Computed values

## MgRh₆As₄ (P-6m2)
PBE results
ρ: 9.17 g/cm³
decomposition energy (negative if stable): 9 meV per atom
atomisation energy per atom: 4.86 eV atom⁻¹
DOS at E_F: 0.53 per eV per atom

## TiVSi (Pnma)
r2SCAN results
ρ: 4.91 g/cm³
decomposition energy (negative if stable): -5 meV per atom
atomisation energy per atom: 5.39 eV atom⁻¹
DOS at E_F: 0.60 per eV per atom

## potassium peroxide (Cmce)
r2SCAN results
ρ: 2.44 g/cm³
decomposition energy (negative if stable): -91 meV per atom
atomisation energy per atom: 3.03 eV atom⁻¹
measured: density 2.4 g/cm³

## Co₂SbO₆ (P-31m)
r2SCAN+U results
ρ: 6.55 g/cm³
decomposition energy (negative if stable): 111 meV per atom

## NaClO3 (P213)
r2SCAN results
ρ: 2.53 g/cm³
decomposition energy (negative if stable): 121 meV per atom
atomisation energy per atom: 2.91 eV atom⁻¹
measured: density 2.49 g/cm³ (FeSi type)

## magnesium indium telluride (I-4)
r2SCAN+rVV10 results
ρ: 5.15 g/cm³
decomposition energy (negative if stable): -11 meV per atom
atomisation energy per atom: 3.05 eV atom⁻¹
measured: MgIn2Te4 (β-Cu2HgI4 type, I-42m): density 5.39 g/cm³

## LiTaSiO5 (Cc)
PBE results
ρ: 4.98 g/cm³
decomposition energy (negative if stable): 11 meV per atom
atomisation energy per atom: 6.48 eV atom⁻¹

## Ti₄TaSi₃ (I4/mcm)
PBE results
ρ: 6.07 g/cm³
decomposition energy (negative if stable): 38 meV per atom
atomisation energy per atom: 6.07 eV atom⁻¹
DOS at E_F: 0.69 per eV per atom

## BaBi₂ (P2₁/m)
r2SCAN+rVV10 results
ρ: 8.22 g/cm³
decomposition energy (negative if stable): -19 meV per atom
atomisation energy per atom: 3.26 eV atom⁻¹
DOS at E_F: 0.12 per eV per atom

## Cs2CrCl4 (I41md)
PBE results
ρ: 3.11 g/cm³
decomposition energy (negative if stable): 208 meV per atom
atomisation energy per atom: 3.06 eV atom⁻¹

## Na4OI2 (I4/mmm)
r2SCAN+rVV10 results
ρ: 3.58 g/cm³
decomposition energy (negative if stable): -6 meV per atom
atomisation energy per atom: 2.93 eV atom⁻¹

## Mg₃WN₄ (Cmcm)
PBEsol results
ρ: 4.85 g/cm³

## KCuFe₂Se₄ (P2)
r2SCAN results
ρ: 4.11 g/cm³
decomposition energy (negative if stable): 5 meV per atom
atomisation energy per atom: 3.68 eV atom⁻¹

## NdThGeP (I-4m2)
r2SCAN+rVV10 results
ρ: 7.48 g/cm³
DOS at E_F: 0.219 per eV per atom

## LaCo (P63/mmc)
r2SCAN results
ρ: 7.02 g/cm³
decomposition energy (negative if stable): -28 meV per atom
atomisation energy per atom: 4.40 eV atom⁻¹
DOS at E_F: 0.49 per eV per atom

## CeGdNiCu (Amm2)
r2SCAN results
ρ: 8.09 g/cm³
atomisation energy per atom: 4.35 eV atom⁻¹
DOS at E_F: 1.06 per eV per atom